Calculations on a C atom (in a molecule with no bond to the surface; bonded to 2 O and C) of intact adsorbed acetic acid on a-Si$_{3}$N$_{4}$ with 4.3 NH$_{2}$/nm² and 4.3 NH/nm² (adsorbate coverage of 0.86 per nm²) with r2SCAN+rVV10 (remark: one small patch, and a learned potential made the glass; the surface is metastable, as it has a lower form) yield a distance from C to its nearest bonded O neighbour of 1.22 Å, a longest C–O bond of 1.32 Å, a C-C bond distance of 1.51 Å and a vertical position with respect to the top non-H surface atom prior to adsorption of 0.3 Å. With r2SCAN+rVV10, we obtain for a C atom (in C2HF3O2; bonded to 2 O and C, and to N of the surface) of reacted CF3COOH (inserted into a surface Si-N bond) on amorphous Si$_{2}$N$_{2}$O slab with 1.7 NH$_{2}$/nm², 3.4 OH/nm² and 3.4 NH/nm² on its surface (adsorbate coverage of 0.85 per nm²) (remark: one small patch, and a learned potential made the glass; the surface is metastable, as it has a lower form; other products may be lower) a distance from C to its nearest bonded O neighbour of 1.40 Å, a longest C–O bond of 1.42 Å, a C-C bond distance of 1.58 Å, a C–N bond length to the surface of 1.41 Å and a vertical position with respect to the top non-H surface atom prior to adsorption of -0.2 Å.